Computed values

According to HSE, CuBe2InTe4 (space group I-4) has a calculated min. direct gap of 1.78 eV.
At the r²SCAN level, Ba2LaVO6 (space group Cmc21) (remark: without LO-TO splitting) shows a maximum zone-center phonon frequency (no LO-TO splitting) of 839 cm^-1.
According to vdW-DF-cx, Ge2Sb2Te2Se3 (space group P-3m1) has a magnetic moment of 0.0 μB/atom.
According to r²SCAN+rVV10, Pb4Bi2O7 (space group C2/m) has a formation energy of -1.3 eV/atom.
At the r²SCAN level, NaCu3O2 (space group R-3m) (remark: without LO-TO splitting) shows a maximum zone-center phonon frequency (no LO-TO splitting) of 646 cm^-1.
At the HSE level, K2Pd(CN)4 (space group I41/amd) shows a formation energy of -0.1 eV/atom.
At the r²SCAN level, CaAg2Au3 (space group P6/mmm) shows a calculated Eg of 0.0 eV.
According to r²SCAN, KVW3O12 (space group P1) (no spin) has a V/N of 16 Å3/atom.